Computed values

the first transition state in the aqueous cleavage of the Si-Si bond of SiHF-Si on an edge of a ten-atom cage cut from silicon and capped with H, as on a (100) face (a cluster model of silicon) by HF (3 further explicit waters, etchant at 1 mol/L, associative path; at this point: Si-F forms and H transfer) was studied in ωB97M-V/SMD//B3LYP-D4, where its Si-Si Wiberg bond order (bond to the leaving group) equals 0.96, its intrinsic atomic orbital charge on the central Si equals 0.78 e, its intrinsic atomic orbital charge on the leaving Si equals 0.01 e and its Si-F Wiberg bond order (forming bond) equals 0.16.
the second transition state in the aqueous oxidation of the Si-Si bond of SiH2F-SiH3 (a cluster model of silicon) by HO2⁻ (3 further explicit waters, etchant at 1 mol/L, multistep oxidation; at this point: Si-O forms and Si-O breaks) was studied in ωB97M-V/SMD//B3LYP-D4, where its Si-Si Wiberg bond order (bond to the leaving group) equals 0.95, its intrinsic atomic orbital charge on the central Si equals 0.86 e, its intrinsic atomic orbital charge on the leaving Si equals 0.46 e and its Si-O Wiberg bond order (forming bond) equals 0.04.
Within ωB97M-V/SMD//B3LYP-D4, the first transition state in the aqueous cleavage of the Si-Si bond of SiF-Si across the dimer of a nine-atom cage cut from Si(100) and capped with H (a cluster model of silicon) by water (3 further explicit waters, in pure water, direct path with no adduct; at this point: Si-O forms, Si-Si breaks and H transfer) is found to have a Si-Si Wiberg bond order (bond to the leaving group) of 0.13, an intrinsic atomic orbital charge on the central Si of 1.08 e, an intrinsic atomic orbital charge on the leaving Si of -0.43 e and a Si-O Wiberg bond order (forming bond) of 0.71.
Within ωB97M-V/SMD//B3LYP-D4, the second transition state in the aqueous cleavage of the Si-Si bond of SiH2(OH)-SiH2PH2 (a cluster model of phosphorus-doped silicon) by OH⁻ (3 further explicit waters, etchant at 1 mol/L, associative path; at this point: Si-Si breaks) is found to have a Si-Si Wiberg bond order (bond to the leaving group) of 0.56, an intrinsic atomic orbital charge on the central Si of 1.14 e and an intrinsic atomic orbital charge on the leaving Si of 0.02 e.
Within ωB97M-V/SMD//B3LYP-D4, the first intermediate in the aqueous cleavage of the Si-Si bond of SiH2-Si on an edge of a ten-atom cage cut from silicon and capped with H, as on a (100) face (a cluster model of silicon) by HF2⁻ (3 further explicit waters, etchant at 1 mol/L, associative path; at this point: adduct) is found to have a Si-Si Wiberg bond order (bond to the leaving group) of 0.76, an intrinsic atomic orbital charge on the central Si of 0.57 e, an intrinsic atomic orbital charge on the leaving Si of -0.10 e and a Si-F Wiberg bond order (new bond) of 0.30.
the first transition state in the aqueous cleavage of the Si-Si bond of SiH2(OH)-Si(GeH3)3 (a cluster model of SiGe) by HF2⁻ (3 further explicit waters, etchant at 1 mol/L, associative path; at this point: Si-F forms) was studied in ωB97M-V/SMD//B3LYP-D4, where its Si-Si Wiberg bond order (bond to the leaving group) equals 0.93, its intrinsic atomic orbital charge on the central Si equals 0.92 e, its intrinsic atomic orbital charge on the leaving Si equals -0.08 e and its Si-F Wiberg bond order (forming bond) equals 0.15.
Within ωB97M-V/SMD//B3LYP-D4, the second transition state in the aqueous cleavage of the Si-Si bond of Si(SiH3)(OH)2-SiH3 (a cluster model of silicon) by HF with acetic acid (3 further explicit waters, etchant at 1 mol/L, its parts already together, associative path; at this point: Si-Si breaks and 2 H transfers) is found to have a Si-Si Wiberg bond order (bond to the leaving group) of 0.22, an intrinsic atomic orbital charge on the central Si of 1.50 e and an intrinsic atomic orbital charge on the leaving Si of -0.25 e.
Within ωB97M-V/SMD//B3LYP-D4, the second transition state in the aqueous cleavage of the Si-Si bond of SiH(SiH3)2-SiH3 (a cluster model of silicon) by two HF (3 further explicit waters, etchant at 1 mol/L, its parts already together, associative path; at this point: Si-Si breaks and H transfer) is found to have a Si-Si Wiberg bond order (bond to the leaving group) of 0.13, an intrinsic atomic orbital charge on the central Si of 0.68 e and an intrinsic atomic orbital charge on the leaving Si of -0.11 e.
Within ωB97M-V/SMD//B3LYP-D4, the first transition state in the aqueous cleavage of the Si-Si bond of SiH(OH)2-SiH3 (a cluster model of silicon) by water (3 further explicit waters, in pure water, direct path with no adduct; at this point: Si-O forms, Si-Si breaks and H transfer) is found to have a Si-Si Wiberg bond order (bond to the leaving group) of 0.31, an intrinsic atomic orbital charge on the central Si of 1.57 e, an intrinsic atomic orbital charge on the leaving Si of -0.23 e and a Si-O Wiberg bond order (forming bond) of 0.64.
the second transition state in the aqueous oxidation of the Si-Si bond of Si(SiH3)(OH)2-SiH3 (a cluster model of silicon) by H2O2 with HCl (3 further explicit waters, etchant at 1 mol/L, its parts already together, multistep oxidation; at this point: Si-O forms, Si-Si breaks, O-O breaks and H transfer) was studied in ωB97M-V/SMD//B3LYP-D4, where its Si-Si Wiberg bond order (bond to the leaving group) equals 0.67, its intrinsic atomic orbital charge on the central Si equals 1.20 e and its intrinsic atomic orbital charge on the leaving Si equals 0.29 e.
the first transition state in the aqueous cleavage of the Si-Si bond of SiH(OH)-SiH2 in the ring SiH(OH)(SiH2)4 (a cluster model of amorphous silicon) by F⁻ (3 further explicit waters, etchant at 1 mol/L, associative path; at this point: Si-F forms) was studied in ωB97M-V/SMD//B3LYP-D4, where its Si-Si Wiberg bond order (bond to the leaving group) equals 0.93, its intrinsic atomic orbital charge on the central Si equals 0.81 e, its intrinsic atomic orbital charge on the leaving Si equals 0.15 e and its Si-F Wiberg bond order (forming bond) equals 0.24.
the first intermediate in the aqueous cleavage of the Si-Si bond of Si(OH)3-SiH3 (a cluster model of silicon) by F⁻ (no further explicit waters, etchant at 1 mol/L, associative path; at this point: adduct) was studied in ωB97M-V/SMD//B3LYP-D4, where its Si-Si Wiberg bond order (bond to the leaving group) equals 0.85, its intrinsic atomic orbital charge on the central Si equals 1.58 e, its intrinsic atomic orbital charge on the leaving Si equals 0.24 e and its Si-F Wiberg bond order (new bond) equals 0.41.
Within ωB97M-V/SMD//B3LYP-D4, the first transition state in the aqueous cleavage of the Si-Si bond of SiF-Si under the dimer of a nine-atom cage cut from Si(100) and capped with H (a cluster model of silicon) by water (3 further explicit waters, in pure water, direct path with no adduct; at this point: Si-O forms, Si-Si breaks and 2 H transfers) (remark: a structure keeps a stray imaginary mode; the vibrations don't confirm a saddle) is found to have a Si-Si Wiberg bond order (bond to the leaving group) of 0.11, an intrinsic atomic orbital charge on the central Si of 1.07 e, an intrinsic atomic orbital charge on the leaving Si of -0.32 e and a Si-O Wiberg bond order (forming bond) of 0.69.
the intermediate in the aqueous oxidation of the Si-Si bond of Si(OH)2-Si on an edge of a ten-atom cage cut from silicon and capped with H, as on a (100) face (a cluster model of silicon) by H2O2 (3 further explicit waters, etchant at 1 mol/L, multistep oxidation; at this point: adduct) was studied in ωB97M-V/SMD//B3LYP-D4, where its Si-Si Wiberg bond order (bond to the leaving group) equals 0.83, its intrinsic atomic orbital charge on the central Si equals 1.23 e and its intrinsic atomic orbital charge on the leaving Si equals -0.06 e.
the first transition state in the aqueous cleavage of the Si-Si bond of Si(OH)3-SiH3 (a cluster model of silicon) by water (helped by HF) (3 further explicit waters, etchant at 1 mol/L, associative path; at this point: Si-O forms) was studied in ωB97M-V/SMD//B3LYP-D4, where its Si-Si Wiberg bond order (bond to the leaving group) equals 0.91, its intrinsic atomic orbital charge on the central Si equals 1.51 e, its intrinsic atomic orbital charge on the leaving Si equals 0.34 e and its Si-O Wiberg bond order (forming bond) equals 0.18.
Within ωB97M-V/SMD//B3LYP-D4, the first transition state in the aqueous cleavage of the Si-Si bond of Si(OH)3-SiH3 (a cluster model of silicon) by acid hydrolysis with H3O⁺ (3 further explicit waters, etchant at 1 mol/L, associative path; at this point: Si-O forms and H transfer) is found to have a Si-Si Wiberg bond order (bond to the leaving group) of 0.91, an intrinsic atomic orbital charge on the central Si of 1.50 e, an intrinsic atomic orbital charge on the leaving Si of 0.32 e and a Si-O Wiberg bond order (forming bond) of 0.23.
Within ωB97M-V/SMD//B3LYP-D4, the intermediate in the aqueous oxidation of the Si-Si bond of SiH2(OH)-Si(SiH3)(GeH3)2 (a cluster model of SiGe) by peracetic acid (3 further explicit waters, etchant at 1 mol/L, multistep oxidation; at this point: adduct) is found to have a Si-Si Wiberg bond order (bond to the leaving group) of 0.84, an intrinsic atomic orbital charge on the central Si of 0.97 e and an intrinsic atomic orbital charge on the leaving Si of -0.15 e.
the first transition state in the aqueous cleavage of the Si-Si bond of SiH-Si at a corner of a ten-atom cage cut from silicon and capped with H, as on a (111) face (a cluster model of silicon) by F⁻ (3 further explicit waters, etchant at 1 mol/L, associative path; at this point: Si-F forms) was studied in ωB97M-V/SMD//B3LYP-D4, where its Si-Si Wiberg bond order (bond to the leaving group) equals 0.91, its intrinsic atomic orbital charge on the central Si equals 0.17 e, its intrinsic atomic orbital charge on the leaving Si equals 0.15 e and its Si-F Wiberg bond order (forming bond) equals 0.10.
Within ωB97M-V/SMD//B3LYP-D4, the second transition state in the aqueous cleavage of the Si-Si bond of SiH2(SiH3)-SiH3 (a cluster model of silicon) by OH⁻ (3 further explicit waters, etchant at 1 mol/L, associative path; at this point: Si-Si breaks) is found to have a Si-Si Wiberg bond order (bond to the leaving group) of 0.54, an intrinsic atomic orbital charge on the central Si of 0.64 e and an intrinsic atomic orbital charge on the leaving Si of -0.02 e.
Within ωB97M-V/SMD//B3LYP-D4, the second transition state in the aqueous oxidation of the Si-Si bond of Si(SiH3)F2-SiH3 (a cluster model of silicon) by peracetic acid with HF (3 further explicit waters, etchant at 1 mol/L, its parts already together, multistep oxidation; at this point: Si-O forms, Si-Si breaks, O-O breaks and H transfer) is found to have a Si-Si Wiberg bond order (bond to the leaving group) of 0.76, an intrinsic atomic orbital charge on the central Si of 1.23 e and an intrinsic atomic orbital charge on the leaving Si of 0.36 e.
Within ωB97M-V/SMD//B3LYP-D4, the first transition state in the aqueous cleavage of the Si-Si bond of Si(SiH3)(NH2)(OH)-SiH3 (a cluster model of silicon with nitrogen) by OH⁻ (3 further explicit waters, etchant at 1 mol/L, associative path; at this point: Si-O forms) is found to have a Si-Si Wiberg bond order (bond to the leaving group) of 0.89, an intrinsic atomic orbital charge on the central Si of 1.04 e, an intrinsic atomic orbital charge on the leaving Si of 0.27 e and a Si-O Wiberg bond order (forming bond) of 0.17.
the first intermediate in the aqueous cleavage of the Si-Si bond of Si(OSiH3)3-SiH3 (a cluster model of silicon under its native oxide) by OH⁻ (3 further explicit waters, etchant at 1 mol/L, associative path; at this point: adduct) was studied in ωB97M-V/SMD//B3LYP-D4, where its Si-Si Wiberg bond order (bond to the leaving group) equals 0.86, its intrinsic atomic orbital charge on the central Si equals 1.51 e and its intrinsic atomic orbital charge on the leaving Si equals 0.26 e.
Within ωB97M-V/SMD//B3LYP-D4, the transition state in the aqueous cleavage of the Si-Si bond of SiH(SiH3)2-SiH3 (a cluster model of silicon) by water (helped by HF) (3 further explicit waters, etchant at 1 mol/L, direct path with no adduct; at this point: Si-O forms, Si-Si breaks and 5 H transfers) is found to have a Si-Si Wiberg bond order (bond to the leaving group) of 0.17, an intrinsic atomic orbital charge on the central Si of 0.60 e, an intrinsic atomic orbital charge on the leaving Si of -0.20 e and a Si-O Wiberg bond order (forming bond) of 0.62.
Within ωB97M-V/SMD//B3LYP-D4, the first transition state in the aqueous cleavage of the Si-Si bond of SiH2(OH)-Si(SiH3)(GeH3)2 (a cluster model of SiGe) by water (3 further explicit waters, in pure water, direct path with no adduct; at this point: Si-O forms, Si-Si breaks and 2 H transfers) is found to have a Si-Si Wiberg bond order (bond to the leaving group) of 0.51, an intrinsic atomic orbital charge on the central Si of 1.17 e, an intrinsic atomic orbital charge on the leaving Si of -0.30 e and a Si-O Wiberg bond order (forming bond) of 0.53.
aqueous SiH3-SiH3 (before any attack on the bond shown by the dash) was studied in ωB97M-V/SMD//B3LYP-D4, where its Si-Si Wiberg bond order (bond to the leaving group) equals 1.01, its intrinsic atomic orbital charge on the central Si equals 0.39 e, its intrinsic atomic orbital charge on the leaving Si equals 0.39 e, its HOMO energy equals -10.248 eV and its LUMO energy (may be a diffuse state) equals 1.155 eV.
Within ωB97M-V/SMD//B3LYP-D4, the second transition state in the aqueous cleavage of the Si-Si bond of Si(OH)3-SiH3 (a cluster model of silicon) by HF (3 further explicit waters, etchant at 1 mol/L, associative path; at this point: Si-Si breaks and 3 H transfers) is found to have a Si-Si Wiberg bond order (bond to the leaving group) of 0.12, an intrinsic atomic orbital charge on the central Si of 1.97 e and an intrinsic atomic orbital charge on the leaving Si of -0.31 e.
Within ωB97M-V/SMD//B3LYP-D4, the second transition state in the aqueous oxidation of the Si-Si bond of Si(OH)3-SiH3 (a cluster model of silicon) by HO2⁻ (4 further explicit waters, etchant at 1 mol/L, multistep oxidation; at this point: Si-O forms, Si-Si breaks, O-O breaks and H transfer) is found to have a Si-Si Wiberg bond order (bond to the leaving group) of 0.59, an intrinsic atomic orbital charge on the central Si of 1.64 e and an intrinsic atomic orbital charge on the leaving Si of 0.31 e.
the second transition state in the aqueous cleavage of the Si-Si bond of SiH-Si at a corner of a ten-atom cage cut from silicon and capped with H, as on a (111) face (a cluster model of silicon) by water (3 further explicit waters, in pure water, associative path; at this point: Si-Si breaks) was studied in ωB97M-V/SMD//B3LYP-D4, where its Si-Si Wiberg bond order (bond to the leaving group) equals 0.56, its intrinsic atomic orbital charge on the central Si equals 0.53 e and its intrinsic atomic orbital charge on the leaving Si equals -0.09 e.
Within ωB97M-V/SMD//B3LYP-D4, the first transition state in the aqueous cleavage of the Si-Si bond of Si(SiH3)2(OH)-SiH3 (a cluster model of silicon) by HF (2 further explicit waters, etchant at 1 mol/L, associative path; at this point: Si-F forms and 2 H transfers) is found to have a Si-Si Wiberg bond order (bond to the leaving group) of 0.93, an intrinsic atomic orbital charge on the central Si of 0.69 e, an intrinsic atomic orbital charge on the leaving Si of 0.34 e and a Si-F Wiberg bond order (forming bond) of 0.27.
Within ωB97M-V/SMD//B3LYP-D4, the first transition state in the aqueous oxidation of the Si-Si bond of Si(OSiH3)3-SiH3 (a cluster model of silicon under its native oxide) by peracetic acid (3 further explicit waters, etchant at 1 mol/L, multistep oxidation; at this point: Si-O forms and H transfer) is found to have a Si-Si Wiberg bond order (bond to the leaving group) of 0.90, an intrinsic atomic orbital charge on the central Si of 1.47 e, an intrinsic atomic orbital charge on the leaving Si of 0.33 e and a Si-O Wiberg bond order (forming bond) of 0.26.
the first intermediate in the aqueous cleavage of the Si-Si bond of SiH(GeH3)2-SiH3 (a cluster model of SiGe) by HF2⁻ (3 further explicit waters, etchant at 1 mol/L, associative path; at this point: adduct) was studied in ωB97M-V/SMD//B3LYP-D4, where its Si-Si Wiberg bond order (bond to the leaving group) equals 0.98, its intrinsic atomic orbital charge on the central Si equals 0.38 e, its intrinsic atomic orbital charge on the leaving Si equals 0.35 e and its Si-F Wiberg bond order (new bond) equals 0.24.
Within ωB97M-V/SMD//B3LYP-D4, the second transition state in the aqueous oxidation of the Si-Si bond of SiH2(SiH3)-SiH3 (a cluster model of silicon) by H2O2 with NH3 (3 further explicit waters, etchant at 1 mol/L, its parts already together, multistep oxidation; at this point: Si-O forms, Si-Si breaks and O-O breaks) is found to have a Si-Si Wiberg bond order (bond to the leaving group) of 0.71, an intrinsic atomic orbital charge on the central Si of 0.49 e and an intrinsic atomic orbital charge on the leaving Si of 0.31 e.